DFT results

formula  symmetry  functional  formation energy [eV atom⁻¹]
cubic SnAgZr6  Pm-3  AM05  -0.3
cubic perovskite MgKCl3  -  SevenNet-l3i5 (machine-learned potential)  -1.9